Calculated properties

formula; space group; method; remark; mixing enthalpy with respect to Pm3̄m AgZn and Pm3̄m AuZn [meV/atom]
cubic Ag₇AuZn₈; #221; PBE; doubtful: the cell and its end members may not have kept one structure; -4.654